crystal	system	functional	remark	fractional carrier population of layer 3 from the bottom at a p-type doping of 1×10¹³ cm⁻²	fractional carrier population of layer 4 from the bottom at a p-type doping of 1×10¹³ cm⁻²	fractional carrier population of layer 1 from the bottom at a p-type doping of 0.3×10¹³ cm⁻²	fractional carrier population of layer 2 from the bottom at a p-type doping of 0.3×10¹³ cm⁻²	fractional carrier population of layer 3 from the bottom at a p-type doping of 0.3×10¹³ cm⁻²	fractional carrier population of layer 4 from the bottom at a p-type doping of 0.3×10¹³ cm⁻²
4-layer stack of BN in Ab Bc Ca Ab stacking	site order bottom to top, uppercase = anion, symmetric double-gate doping, Tel = 300 K, fixed ions	r²SCAN+rVV10	not checked against measurements	0.05	0.02	0.88	0.11	0.01	0.00
4-layer stack of H-MoTe2 in AbA BcB AbA BcB stacking	site order bottom to top, uppercase = anion, symmetric double-gate doping, Tel = 300 K, fixed ions	DFT (LDA)	not checked against measurements	0.28	0.22	0.14	0.36	0.30	0.20
4L-WSe2 in the AbA-BcB-AbA-BcB configuration	site order bottom to top, uppercase = anion, symmetric double-gate doping, Tel = 300 K, fixed ions	rev-vdW-DF2	not checked against measurements	0.35	0.12	0.11	0.43	0.36	0.10
a 4-layer stack of MoS2 in AbA BcB AbA BcB stacking	sites lettered from the bottom, anions in capitals, doped by two symmetric gates, carriers at 300 K, atoms held fixed	r²SCAN+rVV10	not checked against measurements	0.35	0.12	0.11	0.42	0.36	0.10